First-principles data

1. tetragonal SnGeO4 (space group I4_1md): DFT-r2SCAN computed bandgap energy 1.92 eV
2. MgxZn1−xSiP2 (x = 0.375) (space group I-42d), random alloy: DFT-HSE06 computed bandgap energy 2.01 eV
3. Ba3NiSb2O9 (space group P63/mmc): r²SCAN+U computed bandgap energy 3.49 eV
4. hexagonal chromium titanium aluminium carbide (TiCr2AlC2) (space group P6_3/mmc): DFT-r2SCAN computed bandgap energy 0.00 eV
5. Pt0.762W0.238Se2 (space group P-3m1), random alloy: DFT-HSE06 computed bandgap energy 0.63 eV
6. Bi2Fe0.5Al3.5O9 (space group Pbam), random alloy: DFT-HSE06 computed bandgap energy 3.99 eV
7. GexRu1−xTe (x = 0.867) (space group R3m), random alloy: DFT-HSE06 computed bandgap energy 0.37 eV
8. ScNbxTa1−xO4 (x = 0.65) (space group P2/c), random alloy: DFT-HSE06 computed bandgap energy 5.26 eV
9. (GaxAl1−x)2O3 (x = 0.375) (space group C2/m), random alloy: DFT-HSE06 computed bandgap energy 5.44 eV
10. In0.75Sc1.25O3 (space group Ia-3), random alloy: DFT-HSE06 computed bandgap energy 4.65 eV
11. Ni0.375Mg0.625TiO3 (space group R-3), random alloy: DFT-HSE06 computed bandgap energy 4.50 eV
12. Y3ZrO6 (space group R-3): DFT-r2SCAN computed bandgap energy 0.19 eV